DFT results

K₃SbTe₄ (#217), As replacing Te (AsTe), 1-in-16 replacement; MACE-MPA-0 (machine-learned potential); substitution energy 1.3 eV
cubic CsCaCl₃, Cd replacing Ca (CdCa), 1-in-7 replacement; PBE+D3(BJ); substitution energy 4.3 eV
GaAlN2 (Cm), P substituting for N (site 2 of 6), 1 in 12; WC (remark: doubtful: it includes the strain energy of another functional's geometry); substitution energy 2.9 eV
Sn2Si (Imma), Al substituting for Sn (next to 4 Sn), 1 in 20; PBEsol (remark: doubtful: it includes the strain energy of another functional's geometry); substitution energy 0.2 eV